Calculated properties

Within DD-PBE0 on HSE06 geometries, a silver atom occupying a gallium lattice site (Ag_Ga) in monoclinic Ga2O3 (charge 0, spin 1, on the Ga site with 6 O at a mean 2.00 Å, about Cs symmetry) is found to have a net spin magnetization summed over all Ag sites of 0.86 electrons, a net spin magnetization summed over all Ga sites of 0.00 electrons and a net spin magnetization summed over all O sites of 1.14 electrons. A Zn atom (with a share of the trapped electrons; neighbours O at 1.94, 1.94 and 2.29 Å; nearest metal In at 2.72 Å; 2.82 Å from the defect) at an O vacancy holding one H (charge -1; as H on metal; the missing O was bonded to 4 In; nearest metals In at 1.7 Å, In at 2.4 Å, In at 2.5 Å, In at 2.5 Å and Zn at 2.8 Å) in amorphous In-Zn oxide (In:Zn = 2:1) was studied in LAK on r²SCAN geometries (remark: such values missed their lab check; a learned potential made the glass; it may ionize in a larger cell; metals trap two of the electrons, and in HSE06 such forms are almost never as stable as charge +1; includes a lasting rearrangement of the glass), where its ⁶⁷Zn quadrupole coupling constant (C_Q) equals 30.1 MHz and its asymmetry parameter η of the electric field gradient tensor equals 0.22. Within DD-RSH-CAM, a lead atom occupying a titanium lattice site (Pb_Ti) in rhombohedral BaTiO3 (remark: spin-orbit coupling matters here, and is left out) is found to have a (0/2-) thermodynamic transition level above the valence band edge of 3.37 eV and a (0/2-) thermodynamic transition level below the conduction band edge of 1.82 eV. Substitutional hafnium (Hf_C) in diamond (C) (charge -1, spin 1/2, about D2d symmetry, nucleus: C with 4 C at 1.54 to 1.55 Å, 4.37 Å from the atom with the most spin, mean of 8 alike) was studied in PBEsol on HSE06 geometries, where its isotropic ¹³C hyperfine coupling constant equals 8.13 MHz, its ¹³C anisotropic hyperfine parameter b (A∥ = a + 2b) equals 0.46 MHz and its atomic spin population (Voronoi partitioning) equals 0.005 electrons.